{"formula": "As2NaO7Sc", "sg": "C2", "xc": "r2SCAN", "atomic volume [Å3/atom]": 13}
{"formula": "AuGaNiPt", "sg": "P4/nmm", "xc": "HISS", "density of states within about 0.2 eV of the Fermi energy [states/eV per atom]": 0.281}
{"formula": "MoPt3", "sg": "I4/mmm", "xc": "LDA", "density of states within about 0.2 eV of the Fermi energy [states/eV per atom]": 0.779, "Fermi-surface average of v_F [10⁵ m/s]": 4.230}
{"formula": "CdCoF6K", "sg": "Imma", "xc": "PBE+U", "a [Å]": 7.370, "b-axis length [Å]": 7.440, "lattice parameter c [Å]": 10.12}
{"formula": "Sn6Ge2TeSe7", "sg": "I4/mmm", "xc": "r2SCAN", "ΔH_f [eV atom⁻¹]": -0.3}
{"formula": "Al7P2As3Sb2", "sg": "R3m", "xc": "MS0", "calculated min. direct gap [eV]": 1.216}
{"formula": "Zr3Si5C8", "sg": "P3m1", "xc": "AK13", "calculated bandgap energy [eV]": 0.6}
{"formula": "BaO6Ru2Sr", "sg": "Imm2", "case": "+0.75% axial strain in the [001] direction", "xc": "PBEsol+DMFT", "largest long-lived d-shell local moment in the paramagnetic state [μ_B]": 1.150, "max. d-shell μ_inst [μ_B]": 1.826, "quasiparticle mass renormalization": 2.401}